Simulation summary

InAg [Pm], biaxial ε$_∥$ = -0.8%, (001) plane; r2SCAN; cell volume per atom: 21 A^3/atom
HfNb6N7 [R-3m]; PET-OMat-S (machine-learned potential); B$_0$: 267 GPa
TiZrBa$_2$O$_6$ [Pmm2], biaxial ε$_∥$ = -1%, (001) plane; rigid-ion Morse (force field) (remark: doubtful); strain energy: 3.102 meV/atom; direction-averaged in-plane stress σ$_{ip}$ (positive for tension): -3.672 GPa
CdO [Fm-3m]; PBE+U; B$_0$: 140 GPa; vs experimental value: bulk modulus 140 GPa
InRh$_3$Fe$_2$ [P-3m1], biaxial ε$_∥$ = +1%, (11-20) plane; PBE+SOC; magnetic moment per atom: 1.4 μ_B/atom
Mg$_2$Si [Fm-3m]; GW (G0W0@PBE); theoretical E$_g$ (direct): 2.442 eV; vs experimental value: smallest direct gap 2.27 eV (antifluorite, E0 transition at k = 0, tentative assignment, electroreflectance)
NbScSr$_2$O$_6$ [P4/mmm]; PBE; m$_h$* (harmonic average over directions): 1.478 m0
Pd$_4$LaCaAs$_4$ [C2/m]; PBEsol; formation energy: -0.9 eV/atom